r2SCAN+rVV10 shifted to the HSE06 gap predicts that NaCl·H₂O (Pmma) has an energy at which direct absorption first reaches 1 per micrometre of 6.65 eV, a computed blueshift of the absorption onset from the bandgap of 0.08 eV, an energy at which direct absorption first reaches 10 per micrometre of 7.26 eV, an α_dir(589 nm) of 0.00 per μm and an ideal PCE at 0.5 μm absorber thickness (direct transitions only) of 0.0 %.
DFT (r2SCAN) gives Sc₃Mg₂Zn₂ intermetallic (C2/m) an imaginary part of the interband dielectric function at 3 eV of 10 and an imaginary part of the interband dielectric function at 5 eV of 9.3.